Calculated properties

## In$_{3}$GaTe$_{2}$Se$_{2}$ (P3m1)
HSEsol results
remark: doubtful: the step to a band edge, which was taken from another method's bands, may not hold here
theoretical band-gap energy: 0.18 eV

## ordered InP$_{0.25}$As$_{0.75}$ (Cm)
DFT (r2SCAN) results
atomic volume: 27.8 Å³/atom

## ordered ZnSe$_{0.75}$Te$_{0.25}$ (Cm), uniaxial [010] strain of +3%
HSE06@PBE results
theoretical E$_{g}$ (direct): 1.691 eV

## GaAl3N4 (Cm), -2.25% biaxial strain in the (001) plane
DFT-LDA results
electron effective mass m*: 0.31 m_e

## ZrWMo$_{4}$N$_{6}$ (P3m1), uniaxial [1$\bar{1}$00] strain of +3%
DFT (r2SCAN) results
a: 2.945 angstrom
c-axis lattice parameter: 17.14 angstrom
ρ$_{calc}$: 9.765 g/cm3
mean nearest-neighbor separation: 2.183 angstrom
minimum distance from N to its nearest neighbors: 2.162 angstrom
longest N–neighbour distance in the first coordination sphere: 2.313 angstrom

## Fe$_{3}$NiB$_{4}$ (Pm), +1.6% biaxial strain parallel to (010)
DFT (PBE) results
density of states within about 0.2 eV of the Fermi energy: 0.578 states/eV per atom
DOS spin polarization near E$_{F}$: -52.75 %
maximum spin magnetic moment on a single atom: 1.121 μ_B
strain energy per atom: 4.995 meV atom⁻¹
mean in-plane stress (negative in compression): 6.561 GPa

## PbP, free-standing 2D crystal
HSE06@PBE results
theoretical E$_{g}$ (direct): 1.042 eV

## InGaAs2 (P3m1)
DFT (PBE) results
remark: without LO-TO splitting
highest phonon wavenumber at q = 0 (without LO–TO splitting): 233 cm-1

## Pb$_{2}$SbBr (P3m1), +1.5% biaxial strain parallel to (0001)
DFT-LDA results
electron effective mass m*: 0.36 m_e

## MgY$_{4}$ScRh$_{2}$ (R$\bar{3}$m)
SevenNet-l3i5 (machine-learned potential) results
atomic volume: 23.4 Å³/atom

## TaSiC$_{2}$ (R3m), lattice fixed to that of TiSiC$_{2}$
DFT (PBEsol) results
K$_{0}$: 252 GPa

## PdHf$_{2}$ (Fm$\bar{3}$m), lattice fixed to that of PdAl$_{2}$
PET-MAD-S 1.6 (machine-learned potential) results
frequency of the lowest Γ-point optical mode (negative values denote imaginary frequencies): 207.4 cm-1

## TiSiO$_{4}$ (P$\bar{6}$m2), uniaxial [11$\bar{2}$0] strain of -0.5%
B3LYP results
theoretical band-gap energy: 5.69 eV

## ordered GeSe$_{0.75}$Te$_{0.25}$ (Pm), -3% biaxial strain parallel to (001)
rev-vdW-DF2 results
atomic volume: 23.5 Å³/atom

## MnPO$_{3}$ (C2/m)
rev-vdW-DF2 results
ρ$_{calc}$: 3.769 g/cm3
mean nearest-neighbor separation: 1.688 angstrom
a: 5.112 angstrom
b: 8.853 angstrom
c-axis lattice parameter: 5.476 angstrom
β (conventional cell): 107.8 deg

## GaN (R-3m)
DFT-LDA results
theoretical band-gap energy: 0.84 eV
measured: GaN (2H, P63mc): band gap = 3.44 eV (direct)